Computed values

Compound	Symmetry	Theory	Remark	ΔH_mix relative to Ag₃SnSb (P21/m) and Cu₃SnSb (P21/m) [meV/atom]
CuAg5Sn2Sb2	Pm	optB88-vdW	doubtful: it includes the strain energy of another functional's geometry	3.072